Rb₂NaMnF₆ (I4/mmm, #139)
functional: r²SCAN
remark: the magnetic order is undecided
net moment: 0.40 μB/atom

CuGaTeS (I2₁2₁2₁, #24), (011) facet
functional: r2SCAN+rVV10
surface energy: 0.54 J/m2